Simulation summary

Compound; Space group; Case; Functional; Remark; Result
cubic AtClH₈N₂; F4̄3m; at 6 GPa; DFT (r2SCAN); -; "frequency of the lowest Γ-point optical mode (negative values denote imaginary frequencies) 116.8 1/cm; direction-averaged optical dielectric constant 3.472; n_avg (long-wavelength limit, mean over directions) 1.863; linear birefringence (e-ray index minus o-ray index) 0.000"
AgCuZnGeTe4; I-4; +1.5% biaxial strain in the (001) plane, other dimensions held; MACE-MPA-0 (machine-learned potential); without LO-TO splitting; ω_max(Γ) 184 1/cm
rhombohedral Ge₃Si₇; R3m; +0.75% biaxial strain in the (0001) plane; GFN1-xTB (tight binding); -; atomic volume 22.9 A^3/atom
tetragonal Ge₃Si₆Sn; I4̄m2; -2% uniaxial strain along [110]; PET-MAD-S 1.6 (machine-learned potential); -; atomic volume 22.0 A^3/atom
rhombohedral Ba₂CoGa; R3m; +1% uniaxial strain along [11-20]; rev-vdW-DF2; -; atomic volume 34.4 A^3/atom
CaSc2Ir3; P4/mmm; -; SOGGA; -; frequency of the lowest Γ-point optical mode (negative values denote imaginary frequencies) 80.03 1/cm
rhombohedral GdO₂Sc; R3̄m; -; SCAN+rVV10; -; maximum site-projected spin moment 6.838 μB
monoclinic Ge₄SSe₂Te; C2/m; -; DFT (PBEsol); -; atomic volume 21.9 A^3/atom
tetragonal AsCuNa₂S₄; I4̄2m; -; mBJ; -; calculated Eg 1.18 eV
trigonal In₄Li₅; P3̄m1; -; AM05; -; calculated Eg 0.00 eV
tetragonal NbRu₆Si₄W; I4/mmm; +1% uniaxial strain along [001]; hybrid DFT (HSE06); -; N(E) within ~0.4 eV of EF 0.348 states/eV per atom
trigonal Ge₂LaNi₂Zr; P3̄m1; -; MACE-MPA-0 (machine-learned potential); -; "elastic tensor component C44 45.58 GPa; ν (Hill average) 0.276; polycrystalline longitudinal sound velocity 4.864 km s⁻¹; S-wave velocity of the polycrystalline material 2.708 km s⁻¹; Debye temperature from elastic wave velocities 338.1 K"
Sr2Au2GeSi; P4mm; -; optB86b-vdW; -; N(E) within ~0.2 eV of EF 0.592 states/eV per atom
orthorhombic AuHfPtRh; Pmmm; -; DFT (r2SCAN); -; atomic volume 16.2 A^3/atom
tetragonal IrTi₅; P4/mmm; -; PET-OMat-S (machine-learned potential); -; "G_VRH 51.87 GPa; E_VRH 136.6 GPa; elastic tensor component C11 197.7 GPa; elastic tensor component C12 81.90 GPa; elastic tensor component C13 103.9 GPa; elastic tensor component C33 145.3 GPa"
tetragonal C₂TaV; P4/mmm; -; PET-MAD-S 1.6 (machine-learned potential); -; "ω_max(Γ) of the simulation cell 633.8 1/cm; enthalpy of mixing ΔH_mix from the Fm3̄m end members TaC and VC 23.73 meV/atom"
tetragonal CaS₂Y; P4/mmm; -; DFT (PBEsol); -; "elastic tensor component C13 21.53 GPa; elastic tensor component C33 202.8 GPa; elastic tensor component C44 38.14 GPa; direction-averaged Drude plasma frequency 5.060 eV; basal-plane Drude plasma energy ħω_p 5.147 eV; c-axis Drude plasma frequency 4.881 eV"
BaScAu2; P4/mmm; -; LAK; -; "N(E) within ~0.2 eV of EF 0.898 states/eV per atom; average Fermi velocity 3.898 10⁵ m/s"
rhombohedral Cl₆KRb₂Sc; R3̄; -; DFT (r2SCAN); doubtful; me* 3.91 m_e
tetragonal CoFe₃Mn₂; P4/mmm; -; DFT (PBEsol); doubtful; "unit-cell edge length a 2.438 Å; unit cell dimension c 10.44 Å; ρ_calc 9.001 g/cm³; average nearest-neighbor distance ⟨dNN⟩ 2.437 Å; min. Fe–1NN distance 2.435 Å; maximum distance from Fe to its first-shell neighbors 2.462 Å"
trigonal In₂Se; P3̄m1; on the lattice of In2Te; HSEsol+SOC; doubtful; average Fermi velocity 5.256 10⁵ m/s
CrFePt2Pd2Cu2; C222; -; optPBE-vdW; not the ground state; calculated Eg 0.00 eV
tetragonal Ge₄Ta₃TiZr₄; I4̄2m; -; DFT (r2SCAN); -; E_form -0.73 eV/atom
rhombohedral S₂Sb₂Se; R3̄m; -2.25% biaxial strain in the (0001) plane, other dimensions held; optB86b-vdW; -; mean in-plane stress (negative in compression) -2.966 GPa
rhombohedral PtRh₃Sr₂; R3̄m; -; r²SCAN+SOC; -; E_form -0.47 eV/atom
cubic perovskite CsF₃Hg; -; -3.6% biaxial strain in the (111) plane, other dimensions held; GW (G0W0 from PBE); -; calculated min. direct gap 5.292 eV
monoclinic C₂H₃AgClN; P2₁/m; at 3 GPa; HSE06+D3(BJ); without LO-TO splitting; ω_max(Γ) 3164 1/cm
rhombohedral Hg₃Se₄Zn; R3m; +1% biaxial strain in the (11-20) plane; Stillinger-Weber (force field); without LO-TO splitting; ω_max(Γ) 308 1/cm
tetragonal Nb₃V₄; I4/mmm; -; DFT (r2SCAN); -; atomic volume 15.4 A^3/atom
ScTi2Al4; I4/mmm; -; r²SCAN+rVV10; -; E_form -0.45 eV/atom
hexagonal Al₃Rh; P6₃/mmc; -; PET-OMat-S (machine-learned potential); -; atomic volume 15.6 A^3/atom
orthorhombic GaMg₂Pd₂; Immm; -; DFT (r2SCAN); -; E_form -0.62 eV/atom